Simulation summary

Task: estimate the RPBE//r²SCAN+rVV10 result for the reaction F(g) → F(surface) on initially bare Si0.5Ge0.5(100), with buckled dimers (p(2×2)), after adsorbing 8.2 F per nm² (1.23 nm² slab cell) (remark: r2SCAN+rVV10 missed its lab check on metals; a rebuilt layer, which a real surface needn't reach; one random arrangement of the alloy).
Answer: mean reaction energy (from zero up to this coverage) -5.02 eV

Q: What does optB86b-vdW give for an antiparallel bilayer of PtSe2 sliding from AbC AcB to AbC BaC stacking (at -2% biaxial strain, sites lettered from the bottom, anions in capitals) (remark: not checked against measurements)?
A: The lattice constant (fixed at the lone layer's with this strain) is 3.636 Å, the change in the electrostatic potential step (vacuum above minus below) is -160.2 mV, the switchable 2D polarization (half the magnitude of the change in the vertical dipole per area) is 0.709 pC/m, the 2D elastic constant C11 of one layer is 74.4 N/m and the 2D elastic constant C12 of one layer is 24.0 N/m.

Task: estimate the HSE06 on r²SCAN geometries result for an O atom (bonded to 2 In and 2 Zn; 3.03 Å from the defect) at interstitial H (charge +1; as a hydroxyl; nearest metals Zn at 2.4 Å, Zn at 2.4 Å, In at 2.7 Å, In at 2.7 Å and In at 2.7 Å) in low-density amorphous InGaZnO4 (5.24 g/cm³) (remark: such values missed their lab check; a learned potential made the glass).
Answer: quadrupole coupling C_Q of ¹⁷O 1.62 MHz

Q: What does transition-state theory on optB88-vdW//r²SCAN+rVV10 give for the reaction [C2F3O2]* + HfCl4 → Cl* + [C2F3O2]HfCl3 at a full inhibitor layer of CF3COOH (bound by CF3COOH + NH2* → C2O2F3* + NH3; 3.4 per nm²), less one molecule per cell, on a-Si3N4 with 4.3 NH2/nm² and 4.3 NH/nm² (1.16 nm² periodic slab, gas held at 10 Pa) (remark: not checked against measurements; its edge-sharing tetrahedra may be unusually reactive; one patch of a glass that a learned potential made; the slab has a lower form; with estimated vibrations)?
A: The log10 of the rate constant of the reaction from the adsorbed state in s⁻¹ (250 °C) is -5.3.

Q: What does optB88-vdW//r²SCAN+rVV10 give for hydridodimethylaluminium adsorbed on methylated amorphous SiO2 (a model of SiOCH), with 2.8 Si-CH3 and 1.4 OH per nm² (1.45 nm² cell) (remark: not checked against measurements; one patch of a glass that a learned potential made; the slab may have a lower form)?
A: The molecular adsorption energy (negative if bound) is -1.14 eV.

Task: estimate the RPBE ΔSCF on r²SCAN+rVV10 geometries result for a C atom (bonded to 3 H and O; one of 4 alike) of gaseous tetramethoxohafnium (Hf(OMe)4) (gas phase, single molecule) (remark: its lab check passed, but lacked some of these elements).
Answer: core-level C 1s binding energy (from the vacuum level, calibrated to one measured line) 291.87 eV and core-level C 1s binding-energy shift (relative to C bonded to 4 H in gaseous CH4) 1.03 eV

Task: estimate the HSE06 hybrid DFT result for N_O in amorphous In-Zn oxide (In:Zn = 1:2) (O site with d(O–Zn) = 2.00, 2.09 Å and d(O–In) = 2.08, 2.09 Å in the defect-free cell, εF at CBM, μ = ½E(N2) and ½E(O2)) (remark: a learned potential made the glass; not checked against measurements, and a related check on crystals missed; a single hole may be bound too weakly; one site in one model; may include the glass's own relaxation; includes a lasting rearrangement of the glass).
Answer: formation energy (charge 0) 4.66 eV

Q: What does r²SCAN+rVV10 give for single Ga atom on freestanding monolayer h-BN with a tetravacancy (one N and its three nearest neighbours missing) (adsorption configuration, supercell of 68 atoms excluding the adatom)?
A: The highest filled level relative to the vacuum (on the atom's side) is -6.05 eV and the lowest empty level relative to the vacuum (on the atom's side) is -4.90 eV.

Task: estimate the HSE06 + Boltzmann transport with a constant mean free path result for RhTaTe4 (Pmn21) (structure optimized with r2SCAN, axes chosen so that c > b > a) (remark: the same calculation in r2SCAN missed its lab check; without dispersion, so weakly bound layers or chains may lie too far apart; its Fermi surface is small, so slight doping could change this greatly; this method found a gap on its coarse mesh, which may be false; so anisotropic that a polycrystal's value can lie far from the mean).
Answer: ordinary weak-field Hall coefficient at 295 K (negative if electron-like) (field along a) 568 ×10⁻¹⁰ m³/C, ordinary weak-field Hall coefficient at 295 K (negative if electron-like) (field along b) 89.8 ×10⁻¹⁰ m³/C, ordinary weak-field Hall coefficient at 295 K (negative if electron-like) (field along c) -76.8 ×10⁻¹⁰ m³/C and ordinary weak-field Hall coefficient at 295 K (negative if electron-like) (averaged over directions) 194 ×10⁻¹⁰ m³/C

Task: estimate the optB88-vdW//rev-vdW-DF2 result for the reaction 7/2 [Al(N(CH3)2)3]2(g) + TiF4(g) → Al3Ti(s) + 4 Al(N(CH3)2)2F(g) + 13 CH3NCH2(g) + 13/2 H2(g) (remark: this method missed its lab check, putting depositions too far uphill).
Answer: electronic reaction energy 25.24 eV, reaction free energy with each gas at 1 bar (200 °C) 8.00 eV, reaction free energy with each gas at 1 bar (300 °C) 4.93 eV and reaction free energy with each gas at 1 bar (400 °C) 1.85 eV

Q: What does self-consistent HSE06 on r²SCAN+rVV10 geometries give for a short-circuited HfN(111)/Al0.67Sc0.33N(0001)/HfN(111) capacitor with a wurtzite film and Hf-terminated electrodes (tFE = 8 cation layers, ordered alloy (minority-cation zigzag chains), B1-HfN strained to match the FE, single domain, abrupt electrode/FE interfaces) (remark: not checked against measurements; a band edge is near the Fermi level in r2SCAN+rVV10, so carriers may spill into the film; a hybrid is unreliable in the metal)?
A: The out-of-plane electric field in the film (negative if it opposes the polarization) is -3.6 MV/cm.

Q: What does r²SCAN-D4//ωB97X-D3(BJ) give for the gas-phase ligand exchange Si(CH3)4 + Zn(C2H5)2 → Si(CH2CH3)(CH3)3 + Zn(C2H5)(CH3) (remark: not checked against measurements)?
A: The activation enthalpy at 298 K (from separated reactants, singlet path) is 194.6 kJ/mol.